At the r²SCAN+U level, rhombohedral Ca<sub>4</sub>CoO<sub>6</sub> (R-3c) shows a Curie-Weiss temperature θ<sub>CW</sub> of -3.6 K.
At the r²SCAN+rVV10 level, the In2Se3-tet/CdI<sub>2</sub> vdW heterojunction shows an interface dipole barrier of 0.045 eV.
At the r2SCAN level, tetragonal LaPdAuGe<sub>2</sub> (P4/nmm) shows a main component V<sub>zz</sub> of the EFG tensor at Au of -11.2 ×10²¹ V/m² and an EFG asymmetry parameter η at the Au site of 0.00.
According to r²SCAN+rVV10, LaSbOTe2 (P4/nmm) has a T<sub>lum</sub> (film thickness 10 nm) of 41 %.